DFT results

We ran HSE06 on r2SCAN geometries on an H atom (of a hydroxyl; nearest O at 0.993 and 1.71 Å; its O has Zn at 1.97 Å (which has 4 O), Zn at 2.10 Å (5 O), In at 2.18 Å (6 O)) at interstitial H (charge -1; as a hydroxyl; nearest metals Zn at 2.4 Å, Zn at 2.5 Å, Zn at 2.6 Å, In at 2.6 Å and Ga at 2.8 Å) in amorphous InGaZnO4 (remark: such values missed their lab check, which had only other elements; a learned potential made the glass; it may ionize in a larger cell; metals trap two of the electrons, and in HSE06 such forms are almost never as stable as charge +1) and found that its quadrupole coupling C_Q of ²H is 0.207 MHz and its field-gradient asymmetry η is 0.02.